DFT results

BeZn₂GeP₂Se₂ [Pmm2, #25], temperature: 300
functional: Boltzmann equation in PET-MAD, on a structure that the potential relaxed and DFT didn't
coherence (tunnelling) conductivity normalised to total κL at 300 K (BTE, MLIP force constants): 0.43 %
4ph share of the total scattering rate of heat-carrying phonons at 300 K (phonon BTE with an ML potential): 9.6 %
MLIP-BTE mean free path Λ50 at 50% thermal conductivity accumulation at 300 K: 197.9 nm
300 K lattice thermal conductivity (LTC) along a from the Peierls–Boltzmann equation using a machine-learned potential: 24.28 W/(m·K)
lattice thermal conductivity along the b axis at 300 K from the Boltzmann transport equation with a machine-learning potential: 22.25 W/(m·K)
c-axis lattice thermal conductivity at 300 K from the Boltzmann transport equation with a machine-learned potential: 14.15 W/(m·K)

ZnGa₂GeN₄ [Pmn2₁, #31], temperature: 300
functional: Boltzmann equation in PET-MAD, on a structure that the potential relaxed and DFT didn't
coherence (tunnelling) conductivity normalised to total κL at 300 K (BTE, MLIP force constants): 0.25 %
4ph share of the total scattering rate of heat-carrying phonons at 300 K (phonon BTE with an ML potential): 3.2 %
MLIP-BTE mean free path Λ50 at 50% thermal conductivity accumulation at 300 K: 504.6 nm
300 K lattice thermal conductivity (LTC) along a from the Peierls–Boltzmann equation using a machine-learned potential: 89.96 W/(m·K)
lattice thermal conductivity along the b axis at 300 K from the Boltzmann transport equation with a machine-learning potential: 95.58 W/(m·K)
c-axis lattice thermal conductivity at 300 K from the Boltzmann transport equation with a machine-learned potential: 91.20 W/(m·K)

calcium magnesium mercury phosphide CaMgHgP₂ [P3m1, #156], temperature: 300
functional: Boltzmann equation in PET-MAD, on a structure that the potential relaxed and DFT didn't
coherence (tunnelling) conductivity normalised to total κL at 300 K (BTE, MLIP force constants): 4.86 %
4ph share of the total scattering rate of heat-carrying phonons at 300 K (phonon BTE with an ML potential): 9.4 %
MLIP-BTE mean free path Λ50 at 50% thermal conductivity accumulation at 300 K: 28.1 nm
300 K lattice thermal conductivity (LTC) along a from the Peierls–Boltzmann equation using a machine-learned potential: 2.41 W/(m·K)
lattice thermal conductivity along the b axis at 300 K from the Boltzmann transport equation with a machine-learning potential: 2.41 W/(m·K)
c-axis lattice thermal conductivity at 300 K from the Boltzmann transport equation with a machine-learned potential: 1.94 W/(m·K)

ZnInAl₂As₃Se [Pmm2, #25], temperature: 300
functional: Boltzmann equation in PET-MAD, on a structure that the potential relaxed and DFT didn't
coherence (tunnelling) conductivity normalised to total κL at 300 K (BTE, MLIP force constants): 0.43 %
4ph share of the total scattering rate of heat-carrying phonons at 300 K (phonon BTE with an ML potential): 9.6 %
MLIP-BTE mean free path Λ50 at 50% thermal conductivity accumulation at 300 K: 210.8 nm
300 K lattice thermal conductivity (LTC) along a from the Peierls–Boltzmann equation using a machine-learned potential: 16.67 W/(m·K)
lattice thermal conductivity along the b axis at 300 K from the Boltzmann transport equation with a machine-learning potential: 15.85 W/(m·K)
c-axis lattice thermal conductivity at 300 K from the Boltzmann transport equation with a machine-learned potential: 12.00 W/(m·K)

Cu₂BeSiSe₄ [I4̄2m, #121], temperature: 300
functional: Boltzmann equation in PET-MAD, on a structure that the potential relaxed and DFT didn't
coherence (tunnelling) conductivity normalised to total κL at 300 K (BTE, MLIP force constants): 1.48 %
4ph share of the total scattering rate of heat-carrying phonons at 300 K (phonon BTE with an ML potential): 12.0 %
MLIP-BTE mean free path Λ50 at 50% thermal conductivity accumulation at 300 K: 112.8 nm
300 K lattice thermal conductivity (LTC) along a from the Peierls–Boltzmann equation using a machine-learned potential: 8.87 W/(m·K)
lattice thermal conductivity along the b axis at 300 K from the Boltzmann transport equation with a machine-learning potential: 8.87 W/(m·K)
c-axis lattice thermal conductivity at 300 K from the Boltzmann transport equation with a machine-learned potential: 7.06 W/(m·K)

rubidium lutetium oxide RbLuO₂ [R3̄m, #166], temperature: 300
functional: Boltzmann equation in PET-MAD, on a structure that the potential relaxed and DFT didn't
coherence (tunnelling) conductivity normalised to total κL at 300 K (BTE, MLIP force constants): 1.55 %
4ph share of the total scattering rate of heat-carrying phonons at 300 K (phonon BTE with an ML potential): 13.4 %
MLIP-BTE mean free path Λ50 at 50% thermal conductivity accumulation at 300 K: 23.1 nm
300 K lattice thermal conductivity (LTC) along a from the Peierls–Boltzmann equation using a machine-learned potential: 11.15 W/(m·K)
lattice thermal conductivity along the b axis at 300 K from the Boltzmann transport equation with a machine-learning potential: 11.15 W/(m·K)
c-axis lattice thermal conductivity at 300 K from the Boltzmann transport equation with a machine-learned potential: 5.65 W/(m·K)

Mg₂SeS [I4̄2d, #122], temperature: 300
functional: Boltzmann equation in PET-MAD, on a structure that the potential relaxed and DFT didn't
coherence (tunnelling) conductivity normalised to total κL at 300 K (BTE, MLIP force constants): 1.31 %
4ph share of the total scattering rate of heat-carrying phonons at 300 K (phonon BTE with an ML potential): 8.7 %
MLIP-BTE mean free path Λ50 at 50% thermal conductivity accumulation at 300 K: 109.8 nm
300 K lattice thermal conductivity (LTC) along a from the Peierls–Boltzmann equation using a machine-learned potential: 15.34 W/(m·K)
lattice thermal conductivity along the b axis at 300 K from the Boltzmann transport equation with a machine-learning potential: 15.34 W/(m·K)
c-axis lattice thermal conductivity at 300 K from the Boltzmann transport equation with a machine-learned potential: 14.34 W/(m·K)

La2W3O12 [C2/c], temperature: 300
functional: Boltzmann equation in PET-MAD, on a structure that the potential relaxed and DFT didn't
coherence (tunnelling) conductivity normalised to total κL at 300 K (BTE, MLIP force constants): 30.73 %
4ph share of the total scattering rate of heat-carrying phonons at 300 K (phonon BTE with an ML potential): 9.2 %
MLIP-BTE mean free path Λ50 at 50% thermal conductivity accumulation at 300 K: 8.4 nm
300 K lattice thermal conductivity (LTC) along a from the Peierls–Boltzmann equation using a machine-learned potential: 1.29 W/(m·K)
lattice thermal conductivity along the b axis at 300 K from the Boltzmann transport equation with a machine-learning potential: 1.19 W/(m·K)
c-axis lattice thermal conductivity at 300 K from the Boltzmann transport equation with a machine-learned potential: 1.11 W/(m·K)

gallium aluminum arsenide GaAl₂As₃ [I4̄m2, #119], temperature: 300
functional: Boltzmann equation in PET-MAD, on a structure that the potential relaxed and DFT didn't
coherence (tunnelling) conductivity normalised to total κL at 300 K (BTE, MLIP force constants): 0.13 %
4ph share of the total scattering rate of heat-carrying phonons at 300 K (phonon BTE with an ML potential): 11.9 %
MLIP-BTE mean free path Λ50 at 50% thermal conductivity accumulation at 300 K: 289.3 nm
300 K lattice thermal conductivity (LTC) along a from the Peierls–Boltzmann equation using a machine-learned potential: 44.14 W/(m·K)
lattice thermal conductivity along the b axis at 300 K from the Boltzmann transport equation with a machine-learning potential: 44.14 W/(m·K)
c-axis lattice thermal conductivity at 300 K from the Boltzmann transport equation with a machine-learned potential: 34.09 W/(m·K)

sodium lutetium iron hydride NaLuFeH₆ [F4̄3m, #216], temperature: 300
functional: Boltzmann equation in PET-MAD, on a structure that the potential relaxed and DFT didn't
coherence (tunnelling) conductivity normalised to total κL at 300 K (BTE, MLIP force constants): 1.00 %
4ph share of the total scattering rate of heat-carrying phonons at 300 K (phonon BTE with an ML potential): 7.0 %
MLIP-BTE mean free path Λ50 at 50% thermal conductivity accumulation at 300 K: 52.0 nm
300 K lattice thermal conductivity (LTC) along a from the Peierls–Boltzmann equation using a machine-learned potential: 10.88 W/(m·K)
lattice thermal conductivity along the b axis at 300 K from the Boltzmann transport equation with a machine-learning potential: 10.88 W/(m·K)
c-axis lattice thermal conductivity at 300 K from the Boltzmann transport equation with a machine-learned potential: 10.88 W/(m·K)

BiCuTeSe [Pnma, #62], temperature: 300
functional: Boltzmann equation in PET-MAD, on a structure that the potential relaxed and DFT didn't
coherence (tunnelling) conductivity normalised to total κL at 300 K (BTE, MLIP force constants): 5.40 %
4ph share of the total scattering rate of heat-carrying phonons at 300 K (phonon BTE with an ML potential): 12.3 %
MLIP-BTE mean free path Λ50 at 50% thermal conductivity accumulation at 300 K: 44.2 nm
300 K lattice thermal conductivity (LTC) along a from the Peierls–Boltzmann equation using a machine-learned potential: 1.48 W/(m·K)
lattice thermal conductivity along the b axis at 300 K from the Boltzmann transport equation with a machine-learning potential: 1.96 W/(m·K)
c-axis lattice thermal conductivity at 300 K from the Boltzmann transport equation with a machine-learned potential: 0.80 W/(m·K)

NaGaSn3 [Pnma], temperature: 300
functional: Boltzmann equation in PET-MAD, on a structure that the potential relaxed and DFT didn't
coherence (tunnelling) conductivity normalised to total κL at 300 K (BTE, MLIP force constants): 11.05 %
4ph share of the total scattering rate of heat-carrying phonons at 300 K (phonon BTE with an ML potential): 10.9 %
MLIP-BTE mean free path Λ50 at 50% thermal conductivity accumulation at 300 K: 32.4 nm
300 K lattice thermal conductivity (LTC) along a from the Peierls–Boltzmann equation using a machine-learned potential: 1.16 W/(m·K)
lattice thermal conductivity along the b axis at 300 K from the Boltzmann transport equation with a machine-learning potential: 1.81 W/(m·K)
c-axis lattice thermal conductivity at 300 K from the Boltzmann transport equation with a machine-learned potential: 1.50 W/(m·K)